Calculations on ordered MgSn0.5Ge0.5O3 (space group No. 38) (periodic 2/2 multilayer) with DFT-HSE06 yield a power reflection coefficient at 589 nm of 9.195 %, a 589 nm refractive index of 1.870, a k at 589 nm of 0.000, a 193 nm refractive index of 2.096 and a k at 193 nm of 0.256. With DFT-r2SCAN, we obtain for HfWSi (space group No. 62) a power reflection coefficient at 589 nm of 50.50 %, a 589 nm refractive index of 3.644 and a 193 nm refractive index of 2.066. With rSCAN, we obtain for BaPdRuGe2 (space group No. 119) a power reflection coefficient at 589 nm of 45.67 %, a 589 nm refractive index of 2.808, a k at 589 nm of 2.485, a 193 nm refractive index of 1.635 and a k at 193 nm of 1.572. Calculations on ZrHfO4 (space group I41/a) with HSE06+BSE (remark: doubtful: a label or description may not fit the structure that was computed) yield a power reflection coefficient at 589 nm of 15.06 % and a 589 nm refractive index of 2.268. Calculations on Al2SnBi2 (space group No. 139) with DFT-r2SCAN (remark: doubtful: it relaxed to a cell whose proportions differ from the given one's by over 8%) yield a power reflection coefficient at 589 nm of 68.39 %, a 589 nm refractive index of 2.635, a k at 589 nm of 4.487, a 193 nm refractive index of 0.431 and a k at 193 nm of 2.111. Calculations on nickel carbide (Ni3C) (space group No. 182) with DFT-r2SCAN yield a power reflection coefficient at 589 nm of 45.51 %, a 589 nm refractive index of 2.739, a k at 589 nm of 2.475, a 193 nm refractive index of 1.254 and a k at 193 nm of 1.602. With DFT-PBEsol, we obtain for TiSeS (space group P-4m2) (2 + 2 superlattice) a power reflection coefficient at 589 nm of 37.57 %, a 589 nm refractive index of 2.353, a k at 589 nm of 1.958, a 193 nm refractive index of 1.054 and a k at 193 nm of 1.692. With DFT-r2SCAN, we obtain for Sr2CdSi (space group No. 38) a power reflection coefficient at 589 nm of 38.01 %, a 589 nm refractive index of 2.357, a k at 589 nm of 1.985, a 193 nm refractive index of 0.971 and a k at 193 nm of 1.480. With DFT-r2SCAN, we obtain for InAl2NAsP (space group No. 7) (periodic 2/2 multilayer) a power reflection coefficient at 589 nm of 25.65 %, a 589 nm refractive index of 3.028, a k at 589 nm of 0.256, a 193 nm refractive index of 1.832 and a k at 193 nm of 2.393. With SCAN, we obtain for Ti6GeSb (space group No. 38) (periodic 1/1 multilayer) a power reflection coefficient at 589 nm of 54.44 %, a 589 nm refractive index of 3.156, a k at 589 nm of 3.231, a 193 nm refractive index of 1.552 and a k at 193 nm of 2.432. Calculations on Zr3Sn (space group No. 194) with DFT-PBEsol yield a power reflection coefficient at 589 nm of 54.60 %, a 589 nm refractive index of 3.039, a 193 nm refractive index of 1.398 and a k at 193 nm of 2.563. Calculations on HfTaSi (space group Pnma) with AM05 yield a power reflection coefficient at 589 nm of 51.82 %, a 589 nm refractive index of 3.591, a k at 589 nm of 2.956, a 193 nm refractive index of 1.968 and a k at 193 nm of 2.208. Calculations on Pd4Si (space group Cmmm) with SOGGA yield a power reflection coefficient at 589 nm of 55.45 %, a 589 nm refractive index of 2.683, a k at 589 nm of 3.244, a 193 nm refractive index of 1.308 and a k at 193 nm of 1.558. With DFT-r2SCAN, we obtain for TaWCo8Cu2 (space group P-4m2) (1 + 1 superlattice) (remark: doubtful: a missing or small moment may come from starting with too little spin, or none) a power reflection coefficient at 589 nm of 60.33 %, a 589 nm refractive index of 3.441 and a 193 nm refractive index of 1.144. With DFT-r2SCAN, we obtain for Cr4In (space group No. 87) (remark: not the ground state; doubtful) a power reflection coefficient at 589 nm of 63.03 %, a 589 nm refractive index of 5.108, a 193 nm refractive index of 1.705 and a k at 193 nm of 2.172. With DFT-PBEsol, we obtain for KNaTe (space group No. 129) (remark: doubtful: the k-mesh, or the interpolation on it, may be too coarse) a power reflection coefficient at 589 nm of 20.04 %, a 589 nm refractive index of 2.615 and a k at 589 nm of 0.119.